CF2* on β-Ga2O3(010) fluorinated with 2.9 on-top and 8.7 bridging F per nm², molecularly adsorbed at 0.73 per nm²; r²SCAN+rVV10 (remark: not checked against measurements; the surface is metastable, as it has a lower form; a bond of the surface opens); adsorption energy (negative if bound) -1.88 eV
atomic H adsorbed on Si(110), with one H on each top Si atom, 0.80/nm² coverage; HSE06-D3//r²SCAN+rVV10 (remark: not checked against measurements; at best metastable, as a reacted form is lower in r2SCAN+rVV10; a bond of the surface opens); adsorption energy (negative if bound) -0.87 eV; adsorption energy (against half a free H2 molecule) 1.40 eV
MoF5 adsorbed on Mo(110) precovered with 23.2 B per nm², 1.12 nm² cell; rev-vdW-DF2 (remark: this method missed its lab check on clean surfaces; a ligand has nearly left the adsorbed molecule); adsorption energy (negative if bound) -2.19 eV
SiH2(NMe2)2 adsorbed on β-Si3N4(0001) with 6.0 NH2 and 6.0 NH per nm², molecularly adsorbed at 0.67 per nm²; RPBE-D3//r²SCAN+rVV10 (remark: not checked against measurements); adsorption energy (negative if bound) -0.58 eV
HfCl4 on amorphous SiO2 with 4.1 Si-CH3 groups/nm², molecularly adsorbed at 0.69 per nm²; RPA@PBEsol//r²SCAN+rVV10 (remark: not checked against measurements; one small patch, and a learned potential made the glass; at best metastable, as a reacted form is lower in r2SCAN+rVV10); adsorption energy (negative if bound) -0.75 eV
CHF3 adsorbed on bare α-Al2O3(0001), coverage 0.73 per nm², intact; rev-vdW-DF2//r²SCAN+rVV10 (remark: not checked against measurements); adsorption energy (negative if bound) -0.69 eV
HF* on O-precovered Ru(0001), 9.8 O nm⁻², supercell area of 1.02 nm²; optB88-vdW//rev-vdW-DF2 (remark: the same calculation in rev-vdW-DF2 missed its lab check on clean surfaces); adsorption energy (negative if bound) -0.48 eV
octafluorocyclobutane adsorbed on fluorinated monoclinic HfO2(001), with 7.6 bridging F per nm², molecularly adsorbed at 0.95 per nm²; RPBE-D3//r²SCAN+rVV10 (remark: not checked against measurements; one of several forms of this termination; the surface is metastable, as it has a lower form); adsorption energy (negative if bound) -0.23 eV